Compound  Symmetry  Case  Theory  Remark  Theoretical band gap E_g [eV]  observed
Ti6PdSe2  #189  at the lattice parameters of Zr6PdSe2  hybrid DFT (HSE06)  -  0.00  -
NbSeSH  #160  uniaxial strain ε = -1.5% along [11-20]  HSE06+D3  -  2.15  -
ordered ZrS0.2Se1.8  #156  at a pressure of 3 GPa  HISS  -  0.87  -
C7H7ClO4  #2  -  DSH  -  5.62  -
C5H8Te3  #15  -  HSE06+D3  -  1.62  -
LN-type zinc metatitanate  -  +3.6% strain along the [0001] axis, no transverse cell relaxation  revTPSS  -  3.10  unstrained ZnTiO3 (R-3): band gap 3.06 eV
RuBi4I2  #87  -  HSE06+D3  -  1.05  -
HfZrVSe6  #146  -  r2SCAN+D3(BJ)  -  0.00  -
Cu3VSe4  Pmn21  -  HSE12s  -  0.87  -
CrHfF6  #139  at a pressure of 9 GPa  CAM-B3LYP  doubtful  6.12  -
BaZnPb2  #139  -  vdW-DF2  -  0.00  -
CaRh3Ge2  #191  -3% strain along the [0001] axis, no transverse cell relaxation  hybrid DFT (HSE06)  -  0.00  -
FeAsP  #10  -  B1WC  -  1.32  -
Ta2Se5  Pmmn  -3% biaxial strain in the (001) plane  HSE06+D3  -  1.14  -
ditantalum carbide (Ta2C)  #140  at the lattice parameters of Ta2B  hybrid DFT (HSE06)  -  0.00  unstrained Ta2C (hexagonal): band gap 0 eV (metallic, no gap)
GaAl4BP6  #8  -  r2SCAN50  -  4.07  -
SrAuBi  #129  -  DFT (LDA)  -  0.00  -
davemaoite (monocalcium silicate)  #221  (001) biaxial strain, ε = -2.25%  AM05  -  4.07  -
HfSn2S3Se3  #146  -  PBE0  -  1.83  -
MoPt4  #87  (001) biaxial strain, ε = +2.4%  DFT (r2SCAN)  -  0.00  -
In2Ga3As2Bi3  #44  (001) biaxial strain, ε = -1.5%  DFT (PBEsol)  -  0.00  -
SnBi4S7  #8  at the lattice parameters of GeBi4S7  r2SCAN+rVV10  -  0.45  -
Ni2Ag3  #71  at the lattice parameters of Ni2Cu3  hybrid DFT (HSE06)  -  0.00  -
C6H23N3NiO7S  P-1  -  vdW-DF-cx  -  1.05  -